Calculated properties

Within hybrid DFT (HSE06), In3Al6B2C [C2/m] (remark: doubtful: the cell and its end members may not have kept one structure) is found to have an excess enthalpy over a mechanical mixture of R-3m InAl2C and R-3m InAl2B of 18.03 meV atom⁻¹.